Simulation summary

## monoclinic HfO2 (space group P2_1/c, monoclinic), vacancy-Ti pair (V_O–Ti_Hf)
r²SCAN results
lowest energy found at a separation of 4.87 Å relative to the nearest-neighbor pair (charge state +2): 0.38 eV
lowest energy found at a separation of 4.98 Å relative to the nearest-neighbor pair (charge state +2): 0.43 eV

## 4H-SiC, vanadium-on-Si substitution paired with a Sc-on-Si substitution
r²SCAN results
lowest energy found at a separation of 4.36 Å relative to the nearest-neighbor pair (charge state 0): 0.47 eV

## m-ZrO2, F-C pair (F_O–C_O)
r²SCAN results
lowest energy found at a separation of 3.6 Å relative to the nearest-neighbor pair (charge state -1): 0.23 eV
lowest energy found at a separation of 4.04 Å relative to the nearest-neighbor pair (charge state -1): 0.13 eV
lowest energy found at a separation of 4.05 Å relative to the nearest-neighbor pair (charge state -1): 0.22 eV
lowest energy found at a separation of 4.2 Å relative to the nearest-neighbor pair (charge state -1): 0.19 eV
lowest energy found at a separation of 4.3 Å relative to the nearest-neighbor pair (charge state -1): 0.03 eV
lowest energy found at a separation of 4.64 Å relative to the nearest-neighbor pair (charge state -1): 0.30 eV

## rutile GeO2 (space group P4_2/mnm, tetragonal), N-Al pair (N_O–Al_Ge)
r²SCAN results
lowest energy found at a separation of 3.35 Å relative to the nearest-neighbor pair (charge state -2): -0.69 eV
lowest energy found at a separation of 3.45 Å relative to the nearest-neighbor pair (charge state -2): -0.68 eV
lowest energy found at a separation of 3.93 Å relative to the nearest-neighbor pair (charge state -2): -0.74 eV
lowest energy found at a separation of 4.33 Å relative to the nearest-neighbor pair (charge state -2): -0.64 eV
lowest energy found at a separation of 4.41 Å relative to the nearest-neighbor pair (charge state -2): -0.74 eV